ZnTe (space group F-43m), in shear on (111) along [-1-12], other stresses relaxed by r2SCAN => shortest Zn-Te distance (among the unstrained crystal's neighbours, at the highest stress) 2.58 Å, longest Zn-Te distance (among the unstrained crystal's neighbours, at the highest stress) 2.88 Å